Computed values

Al3 Rh1 Zr3 in Cmcm / r2SCAN / V/N 19 Å3/atom
Cu3 O8 Pb2 Sm1 Sr2 in P4/mmm / r2SCAN shifted to the HSE06 gap / RI (long-wavelength limit) 2.42 / clamped-ion dielectric permittivity ε(∞) 5.84 / refractive index n (λ = 589 nm) 2.66 / static electronic birefringence 0.160 / refractive-index anisotropy at 589 nm 0.255 / E_onset (direct absorption, α = 1/μm) 2.27 eV
Ni2 Pd1 Si2 in C2/m / r2SCAN / interband part of Im ε(ω) at a photon energy of 0.5 eV 43 / interband part of Im ε(ω) at a photon energy of 0.75 eV 42 / interband part of Im ε(ω) at a photon energy of 1 eV 41 / interband part of Im ε(ω) at a photon energy of 1.25 eV 29 / interband part of Im ε(ω) at a photon energy of 1.5 eV 22 / interband part of Im ε(ω) at a photon energy of 2 eV 20
Se8 Ti4 Zr1 in R-3m / r2SCAN / 4d-projected local density of states at the Fermi level per eV per zirconium atom 0.37 / 3d-projected local density of states at the Fermi level per eV per titanium atom 1.24 / 4p-projected local density of states at the Fermi level per eV per selenium atom 0.096
Ca1 Pd6 Zr1 in P4/mmm / r2SCAN / Bader volume averaged over Ca sites 11.5 Å^3 / Bader volume averaged over Zr sites 12.4 Å^3 / Bader volume averaged over Pd sites 18.1 Å^3
Ac5 K1 S8 in I-4 / r2SCAN+rVV10 / Bader volume averaged over K sites 18.6 Å^3 / Bader volume averaged over Ac sites 23.8 Å^3 / Bader volume averaged over S sites 29.0 Å^3
La2 Nd1 Te6 Tl3 in C2/m / r2SCAN+rVV10 / shortest Nd–Te bond length 3.18 Å / shortest La–Te bond length 3.22 Å / shortest Tl–Te bond length 3.45 Å
F5 Mn3 O1 in P1 / r2SCAN+U / effective mass of electrons 3.40 m_e
Al1 Ga8 Zn5 in I-4 / r2SCAN / density of states at the Fermi level 0.28 per eV per atom
Ni4 Sb3 Se5 in R3 / r2SCAN (remark: metallic, and in good metals electrons carry most of the heat) / K/μ 1.92 / compressional wave velocity 4.69 km/s / transverse wave speed cT 2.60 km/s / mean acoustic wave velocity 2.89 km/s / Debye temperature TD 326 K / lower limit of lattice thermal conductivity 0.79 W m⁻¹ K⁻¹
Ag1 Co1 Y4 in C2/c / r2SCAN / magnetic moment per atom 0.0 μ_B/atom
C6H11N3O6 in P-1 / r2SCAN+rVV10 / Bader partial charge averaged over C sites 0.72 e / Bader partial charge averaged over H sites 0.27 e / Bader partial charge averaged over O sites -0.91 e / Bader partial charge averaged over N sites -0.58 e
Al6 Pt1 Ru5 in Immm / r2SCAN / shortest Ru–Al bond length 2.55 Å / shortest Pt–Al bond length 2.63 Å
CsCuTe in C2/m / r2SCAN+rVV10 / smallest copper–copper separation d_min 2.52 Å / shortest Cu–Te bond length 2.58 Å / shortest Cs–Cu bond length 3.39 Å
B2 O6 Si1 Sr1 in R-3 / r2SCAN / VB1–VB2 splitting 0.05 eV
Mn2 O7 Ti2 in C2/m / r2SCAN+U / hole effective mass along a* 1.2 m_e / hole eff. mass (b direction) 1.9 m_e / hole effective mass along the c axis 4.5 m_e